Simulation summary

Y$_{2}$Cu$_{2}$Te (No. 187)
functional: r2SCAN meta-GGA
plasma energy (a): 3.9 eV
plasma energy (c): 1.4 eV

tetragonal ZrAl$_{3}$
functional: r2SCAN meta-GGA
plasma energy: 4.5 eV
root mean square Fermi speed: 0.74 ×10⁶ m/s
states of both spins at Fermi level: 0.24 per eV per atom
electron phonon coupling lambda: 0.18
transport electron phonon coupling: 0.20
phonon energy below which half of the transport coupling lies: 27 meV

B2 HfRu (No. 221)
functional: PBEsol with spin–orbit coupling
plasma energy: 4.3 eV
root mean square Fermi speed: 0.77 ×10⁶ m/s
coupling weighted logarithmic mean phonon energy: 19 meV
coupling weighted root mean square phonon energy: 21 meV
lambda times mean square phonon energy: 53 meV²
phonon energy below which half of lambda lies: 22 meV

HfZrC2 (P4/mmm)
functional: PBEsol with spin–orbit coupling
plasma energy (a): 3.1 eV
plasma energy (c): 3.1 eV